Calculated properties

Task: estimate the HISS result for interstitial Cl in diamond cubic Si (Fd-3m) (net spin 0 μB at charge +1 and 1 μB at charge 0) (remark: depends on the cell's size; such values missed their lab check).
Answer: relaxation energy in charge state +1, from the equilibrium geometry of charge state 0 0.03 eV, Huang–Rhys factor S for relaxation in charge state +1 from the geometry of charge state 0 0.91, ħω_eff, charge state q = +1, along the +1/0 configuration coordinate 30 meV, relaxation energy in charge state 0, from the equilibrium geometry of charge state +1 0.02 eV, Huang–Rhys factor S for relaxation in charge state 0 from the geometry of charge state +1 0.78 and ħω_eff, charge state q = 0, along the +1/0 configuration coordinate 24 meV

Q: What does r2SCAN give for substitutional vanadium on the Si site in alpha-quartz SiO2 (P3_221) (spin-polarized, total moment 1 μB at charge state 0 and 2 μB at charge state -1) (remark: such values missed their lab check)?
A: The relaxation energy in charge state 0, from the equilibrium geometry of charge state -1 is 1.19 eV, the Huang–Rhys factor S for relaxation in charge state 0 from the geometry of charge state -1 is 21, the ħω_eff, charge state q = 0, along the 0/-1 configuration coordinate is 46 meV, the relaxation energy in charge state -1, from the equilibrium geometry of charge state 0 is 1.22 eV, the Huang–Rhys factor S for relaxation in charge state -1 from the geometry of charge state 0 is 23 and the ħω_eff, charge state q = -1, along the 0/-1 configuration coordinate is 43 meV.